DFT results

compound, case, method, effective coordination number of Cl, mean bond length of Cl [Å]
polar orthorhombic (Pca21) ZrO2 with Al on 6.25% of the cation sites and Cl on 3.12% of the anion sites, "relaxed lattice parameters and positions (zero stress), one Zr30Al2O62Cl2 SQS, no configurational averaging", r2SCAN+rVV10, 2.7, 2.411